Calculated properties

Compound; Case; Theory; Remark; Binding energy of the Mo 3d5/2 photoemission line (zero at the Fermi level, calibrated using one measured line) [eV]; Mo 3d5/2 core-level shift with respect to the substrate line [eV]; Mo 3d5/2 initial-state shift vs. the substrate line [eV]; Core-hole screening contribution to the Mo 3d5/2 BE shift relative to the substrate signal [eV]
uncovered (110) face of molybdenum; "surface Mo atom (bonded to 10 Mo, and to O of the adsorbate; 0.2 Å above the adsorbate-free surface's top heavy atom; one of 2 alike) beside intact adsorbed Ti(OMe)4, adsorption density 0.89 nm⁻²"; r2SCAN ΔSCF on r2SCAN+rVV10 geometries; its lab check passed, but had no case like this; 227.96; 0.07; 0.21; -0.14